rev-vdW-DF2 gives the point defect V_Se^{0} (next to 3 Ge and 3 Sb) in rhombohedral GeBiSbSe4 [R3m, no. 160] (28-atom supercell, elemental reference states) a formation energy of 1.80 eV. r2SCAN meta-GGA predicts that the point defect O_i^{0} in tetragonal FeNiB2 [I-4m2, no. 119] (32-atom supercell, elemental reference states) (remark: doubtful: it includes the strain energy of another functional's geometry) has a formation energy of 2.95 eV. SevenNet-l3i5 (machine-learned potential) gives a neutral O vacancy (site 3 of 5) in MgZn4O5 [Cm] (30-atom cell, from the pure elements) a formation energy of 4.01 eV. DFT-LDA gives the point defect V_Sn^{0} (site 2 of 2) in orthorhombic ordered Sn0.75Ge0.25O2 [Immm, no. 71] (24-atom supercell, elemental reference states) (remark: doubtful: it includes the strain energy of another functional's geometry) a formation energy of 12.74 eV. GGA-PBE gives the point defect Li_i^{0} in tetragonal strontium titanate (SrTiO3) [P4mm, no. 99] (40-atom supercell, elemental reference states) a formation energy of 0.80 eV. GGA-PBE predicts that a neutral Ti vacancy (site 1 of 2) in KLaTi2O6 [Cm] (30-atom cell, from the pure elements) has a formation energy of 14.23 eV. PET-MAD-S 1.6 (machine-learned potential) gives the point defect H_i^{0} in rhombohedral ordered GaAl0.5In0.5O3 [R3, no. 146] (40-atom supercell, elemental reference states) a formation energy of 0.81 eV. MACE-MPA-0 (machine-learned potential) gives a neutral N vacancy (next to 2 Mo, 3 Ta and 1 W) in TaWMoN3 [Pmn21] (24-atom cell, from the pure elements) a formation energy of 2.22 eV.